Within r2SCAN, ZrTiRu2N4 (Pmmm) is found to have a net magnetization of 0.11 μB/atom.

trigonal SnTi3CGe3 (P3m1, #156) was studied in HSE06, where its min. optical phonon freq. at Γ (imag. as negative) equals -94.01 cm⁻¹.

Within HSE06, trigonal ScPd2Mg2 (P-3m1, #164) (remark: without LO-TO splitting) is found to have a highest phonon wavenumber at q = 0 (without LO–TO splitting) of 275 cm⁻¹.

Within DD-PBE0, GaAl3As3Bi (R3m) is found to have a calculated E_g of 0.70 eV.